DFT results

monoclinic Mg2VI6 (space group C2/m, no. 12) | MACE-MPA-0+D3(BJ) (machine-learned potential) | heat of formation -1.17 eV per atom
tetragonal V5Ga2Si (space group I4/mcm, no. 140) | optPBE-vdW (remark: doubtful: it includes the strain energy of another functional's geometry) | heat of formation -0.23 eV per atom
cubic KAg3ZrSe4 (space group P-43m, no. 215) | r²SCAN | heat of formation -0.86 eV per atom
orthorhombic ZrIrAs (space group Imm2, no. 44) | vdW-DF-cx (remark: doubtful: it includes the strain energy of another functional's geometry) | heat of formation -0.84 eV per atom
Ni2HfGe2 (space group I4/mmm) | WC (remark: doubtful: it includes the strain energy of another functional's geometry) | heat of formation -0.53 eV per atom
rhombohedral LaNi2Ga (space group R-3m, no. 166) | SevenNet-l3i5 (machine-learned potential) | heat of formation -0.54 eV per atom
Ta8Nb5 (space group P-1) | GGA-PBEsol | heat of formation 0.00 eV per atom
tetragonal ordered TaVSi2As0.5P1.5 (space group I4mm, no. 107) | GGA-PBEsol | heat of formation -0.62 eV per atom
LiScPdGe (space group F-43m) | TPSS (remark: doubtful: it includes the strain energy of another functional's geometry) | heat of formation -0.75 eV per atom
tetragonal CaPt2GaSn (space group P4/nmm, no. 129) | r2SCAN+SOC (remark: doubtful: it includes the strain energy of another functional's geometry) | heat of formation -0.82 eV per atom
monoclinic ordered ZnZr0.5Ti0.5SnO5 (space group Cm, no. 8) | HSE | heat of formation -2.21 eV per atom
monoclinic Sc3BiSe4S2 (space group P2_1/m, no. 11) | PET-OMat-S (machine-learned potential) | heat of formation -1.36 eV per atom
monoclinic Ga7P3As2Sb2 (space group Cm, no. 8) | LDA (remark: doubtful: it includes the strain energy of another functional's geometry) | heat of formation -0.26 eV per atom
monoclinic ordered Si4Sn1.5Ge1.5C (space group C2, no. 5) | PET-OMAD-S (machine-learned potential) | heat of formation 0.26 eV per atom
monoclinic Fe10CoPd (space group C2/m, no. 12) | r2SCAN+rVV10 | heat of formation -0.05 eV per atom
trigonal Ca3Cu6As3SbP2 (space group P31m, no. 157) | r²SCAN | heat of formation -0.50 eV per atom